Nb2WMoSe8 (space group Pmm2), uniaxial strain ε = +0.75% along [100] / rev-vdW-DF2 / cell volume per atom 21.3 Å^3/atom
CuAgNiSn2 (space group P3m1) / GGA-PBEsol / cell volume per atom 17.3 Å^3/atom
CsSbN2 (space group Fd-3m), external pressure of 1 GPa / GGA-PBEsol / cell volume per atom 21.8 Å^3/atom
Hf6WSi (space group Pm-3) / DFT-LDA / cell volume per atom 18.6 Å^3/atom